Computed values

PW91 gives the neutral O vacancy (site 4 of 4) in rhombohedral MgZn5O6 (R3, #146) (24-atom cell, from the pure elements) (remark: doubtful: it includes the strain energy of another functional's geometry) a formation energy of 3.9 eV.

SevenNet-l3i5 (machine-learned potential) predicts that neutral antisite Mg on the Cd sublattice in rhombohedral MgCdTe2 (R3m, #160) (28-atom cell, from the pure elements) has a formation energy of -0.8 eV.

PBEsol+D3(BJ) predicts that the neutral O vacancy (site 8 of 8) in monoclinic Cd3Al2SnO8 (Cm, #8) (28-atom cell, from the pure elements) (remark: doubtful: it includes the strain energy of another functional's geometry) has a formation energy of 2.3 eV.

PBE+D3(BJ) predicts that neutral antisite S on the Se sublattice (site 2 of 2) in trigonal In3GaSe2S2 (P3m1, #156) (32-atom cell, from the pure elements) has a formation energy of -0.3 eV.

PBEsol gives a neutral Si vacancy (next to 1 Co and 3 Ni) in CoNiSi4 (Imma) (24-atom cell, from the pure elements) (remark: doubtful: it includes the strain energy of another functional's geometry) a formation energy of 2.4 eV.

WC predicts that the neutral Ga vacancy (site 1 of 4) in trigonal Ga2AlN3 (P3m1, #156) (48-atom cell, from the pure elements) (remark: doubtful: it includes the strain energy of another functional's geometry) has a formation energy of 7.7 eV.

r2SCAN predicts that the neutral S vacancy (next to 2 Nb and 1 W) in a sheet of NbWS4 (36-atom cell, from the pure elements) (remark: doubtful: it includes the strain energy of another functional's geometry) has a formation energy of 2.7 eV.

PBEsol gives a neutral O vacancy (site 4 of 8) in Ti3GeO8 (Pm) (24-atom cell, from the pure elements) a formation energy of 4.0 eV.

revTPSS gives the neutral O vacancy (site 1 of 2) in rhombohedral YLuO3 (R32, #155) (30-atom cell, from the pure elements) (remark: doubtful: it includes the strain energy of another functional's geometry) a formation energy of 6.6 eV.

LDA predicts that the neutral Al vacancy in trigonal Ga3AlP3As (P3m1, #156) (32-atom cell, from the pure elements) (remark: doubtful: it includes the strain energy of another functional's geometry) has a formation energy of 4.7 eV.

MEAM (force field) gives a neutral single vacancy in alpha-titanium (P63/mmc, #194) (36-atom cell, from the pure elements) a formation energy of 1.8 eV. Experiment gives Ti (P63/mmc) a vacancy formation energy of 1.27 eV.

r2SCAN+D3(BJ) gives a neutral B interstitial in Nb2SSe3 (P3m1) (24-atom cell, from the pure elements) a formation energy of 0.4 eV.

rVV10 gives a neutral Se vacancy (next to 1 Mo and 2 W) in WMoSe4 (Pmma) (24-atom cell, from the pure elements) a formation energy of 2.9 eV.

PET-OMAD-S (machine-learned potential) gives the neutral C vacancy (site 1 of 4) in orthorhombic ZrTa2C3 (Pmmm, #47) (24-atom cell, from the pure elements) a formation energy of 1.0 eV.

PBE+D3(BJ) predicts that a neutral Se vacancy in orthorhombic SiSe2 (Ibam) (36-atom cell, Si-rich) has a formation energy of 1.5 eV.

PET-OMat-S (machine-learned potential) predicts that a neutral In interstitial in In3AsSb2 (Imm2) (under -0.75% of biaxial strain in the (100) plane ({110} on the underlying cubic axes), 30-atom cell, from the pure elements) has a formation energy of 1.5 eV.

LDA gives a neutral Ga-on-Al antisite (site 5 of 5) in Ga3Al5As8 (P3m1) (48-atom cell, from the pure elements) (remark: doubtful: it includes the strain energy of another functional's geometry) a formation energy of 0.4 eV.

r2SCAN predicts that the neutral Si vacancy (site 8 of 8) in rhombohedral SnGeSi8 (R3m, #160) (30-atom cell, from the pure elements) (remark: doubtful: it includes the strain energy of another functional's geometry) has a formation energy of 3.3 eV.

revPBE+D3(BJ) gives the neutral Al vacancy (site 1 of 3) in trigonal InAl3N4 (P3m1, #156) (32-atom cell, from the pure elements) (remark: doubtful: it includes the strain energy of another functional's geometry) a formation energy of 8.6 eV.

SevenNet-l3i5 (machine-learned potential) gives the neutral N vacancy (next to 1 Al and 3 Ga) in trigonal GaAl2N3 (P3m1, #156) (24-atom cell, from the pure elements) a formation energy of 4.4 eV.

PET-OMat-S (machine-learned potential) gives a neutral S vacancy (site 2 of 3) in a sheet of Sn3SiS8 (24-atom cell, from the pure elements) a formation energy of 1.2 eV.

PBEsol predicts that a neutral O vacancy (site 5 of 6) in Hf3ZrO8 (Pmm2) (24-atom cell, from the pure elements) (remark: doubtful: it includes the strain energy of another functional's geometry) has a formation energy of 6.4 eV.

LDA predicts that the neutral Se vacancy in rhombohedral TlBiSeTe (R3m, #160) (28-atom cell, from the pure elements) (remark: doubtful) has a formation energy of 1.7 eV.

PBE+D3(BJ) gives the neutral Mg vacancy in trigonal MgZnO2 (P3m1, #156) (36-atom cell, from the pure elements) (remark: doubtful: it includes the strain energy of another functional's geometry) a formation energy of 8.9 eV.